Compound, System, Theory, Remark, "log₁₀ of the reaction probability per gas-surface collision at 300 °C, without blocking by the layer"
the reaction CH3OH* → CH2OH* + H* on Mo(110) precovered with 2.7 CH2CHCH2 per nm², 1.12 nm² cell, harmonic transition-state theory on r2SCAN+rVV10//rev-vdW-DF2, the same calculation in rev-vdW-DF2 missed its lab check on clean surfaces' barriers; any barrier to entering the layer is left out, -3.4